We ran r²SCAN on In_Si at the a-Ti0.62Si0.38/Si contact (sample 2, plane 2, site 3, neighbours: 1 Ti, 4 Si) and found that its change in volume relative to the undoped structure is 9.38 Å3, its E_res after dopant removal is 5e-05 eV and its absolute residual volume change after dopant removal is 0.30 Å3. When Se_Si at the a-Ti0.50Si0.50/Si interface (wide sample 4, layer 1, site 4, nearest neighbors: 3 Ti, 2 Si) is calculated with r²SCAN, the change in volume relative to the undoped structure is 7.18 Å3, the E_res after dopant removal is 0.00030 eV and the absolute residual volume change after dopant removal is 0.016 Å3. We ran r²SCAN on substitutional In on Ge site 3 of plane 4, with 1 Ge and 3 Si nearest neighbors, in sample 4 of an amorphous Ti0.50(Si,Ge)0.50 contact to Si0.5Ge0.5 and found that its change in volume relative to the undoped structure is 3.94 Å3, its E_res after dopant removal is 0.00054 eV and its absolute residual volume change after dopant removal is 0.46 Å3. We ran r²SCAN on C at void site 1 (no neighbors) in the film of an a-Ti0.33Si0.67/Si contact (sample 4) and found that its change in volume relative to the undoped structure is -4.27 Å3, its E_res after dopant removal is 0.00065 eV and its absolute residual volume change after dopant removal is 0.14 Å3. When sample 3 of the Si/amorphous Ni0.50Si0.50 junction with Si replaced by P at site 1 of the film (neighbour shell of 1 Ni and 3 Si) is calculated with r²SCAN, the change in volume relative to the undoped structure is 0.730 Å3, the E_res after dopant removal is 0.0013 eV and the absolute residual volume change after dopant removal is 0.34 Å3. When substitutional P on Ge site 4 of plane 4, with 1 Ge and 3 Si nearest neighbors, in sample 2 of an amorphous Ti0.33(Si,Ge)0.67 contact to Si0.5Ge0.5 is calculated with r²SCAN, the change in volume relative to the undoped structure is -1.68 Å3, the E_res after dopant removal is 0.00012 eV and the absolute residual volume change after dopant removal is 0.024 Å3. When sample 1 of the contact of amorphous Ti0.50Si0.50 on silicon with Si replaced by B at plane 5, site 4 (4 Si neighbours) is calculated with r²SCAN, the change in volume relative to the undoped structure is -12.0 Å3, the E_res after dopant removal is 0.00054 eV and the absolute residual volume change after dopant removal is 0.089 Å3. When substitutional Ga on Si site 1 (2 Ge and 2 Si neighbors) in layer 1 of the a-Ti0.50(Si,Ge)0.50/Si0.5Ge0.5 interface (sample 11) is calculated with r²SCAN, the change in volume relative to the undoped structure is 2.15 Å3, the E_res after dopant removal is -0.00015 eV and the absolute residual volume change after dopant removal is 0.42 Å3. We ran r²SCAN on Ga for Si in plane 3 (site 1, with 4 Si as neighbours) at a contact of amorphous Ti0.50Si0.50 on Si, sample 1 and found that its change in volume relative to the undoped structure is -0.186 Å3, its E_res after dopant removal is 0.00052 eV and its absolute residual volume change after dopant removal is 0.059 Å3. We ran r²SCAN on Si0.5Ge0.5 contacted by amorphous Ti0.50(Si,Ge)0.50 (wide sample 6) with Sb in place of Ge at site 5 of plane 4 (neighboring atoms: 3 Ge, 1 Si) and found that its change in volume relative to the undoped structure is 7.75 Å3, its E_res after dopant removal is 0.00043 eV and its absolute residual volume change after dopant removal is 0.031 Å3. We ran r²SCAN on sample 4 of the contact of amorphous Hf0.50Si0.50 on silicon with Si replaced by S at plane 3, site 3 (4 Si neighbours) and found that its change in volume relative to the undoped structure is 4.62 Å3, its E_res after dopant removal is 0.00033 eV and its absolute residual volume change after dopant removal is 0.17 Å3. When Al substituting for Ge in plane 1 at the interface of amorphous Ti0.50(Si,Ge)0.50 on Si0.5Ge0.5 (site 2, with 3 Ti, 2 Ge and 1 Si neighbors, sample 10) is calculated with r²SCAN, the change in volume relative to the undoped structure is -1.35 Å3, the E_res after dopant removal is 0.0010 eV and the absolute residual volume change after dopant removal is 0.23 Å3. We ran r²SCAN on sample 1 of the Si/amorphous Ti0.62Si0.38 junction with Si replaced by As at site 9 of the film (neighbour shell of 7 Ti and 1 Si) and found that its change in volume relative to the undoped structure is 1.13 Å3, its E_res after dopant removal is 0.00033 eV and its absolute residual volume change after dopant removal is 0.16 Å3. We ran r²SCAN on Sn_Si at the a-Ti0.50Si0.50/Si contact (sample 16, plane 2, site 4, neighbours: 3 Ti, 3 Si) and found that its change in volume relative to the undoped structure is 9.88 Å3, its E_res after dopant removal is -0.00014 eV and its absolute residual volume change after dopant removal is 0.17 Å3. We ran r²SCAN on Sb_Si at the a-Ti0.50Si0.50/Si contact (sample 15, plane 2, site 4, neighbours: 1 Ti, 4 Si) and found that its change in volume relative to the undoped structure is 9.77 Å3, its E_res after dopant removal is 0.0014 eV and its absolute residual volume change after dopant removal is 0.084 Å3. We ran r²SCAN on the P impurity occupying Si site 4 in atomic plane 2 of an amorphous Ni0.50(Si,Ge)0.50 contact to Si0.5Ge0.5 (sample 4, neighbouring atoms: 1 Ni, 2 Ge and 2 Si) and found that its change in volume relative to the undoped structure is 0.0112 Å3, its E_res after dopant removal is 0.00028 eV and its absolute residual volume change after dopant removal is 0.035 Å3. When sample 2 of the contact of amorphous Mo0.33Si0.67 on silicon with Si replaced by As at plane 2, site 4 (4 Si neighbours) is calculated with r²SCAN, the change in volume relative to the undoped structure is 5.36 Å3, the E_res after dopant removal is -0.019 eV and the absolute residual volume change after dopant removal is 2.3 Å3. We ran r²SCAN on Si0.5Ge0.5 contacted by amorphous Ti0.50(Si,Ge)0.50 (wide sample 9) with C in place of Ge at site 5 of plane 2 (neighboring atoms: 3 Ge, 1 Si) and found that its change in volume relative to the undoped structure is -14.4 Å3, its E_res after dopant removal is 0.0021 eV and its absolute residual volume change after dopant removal is 0.061 Å3.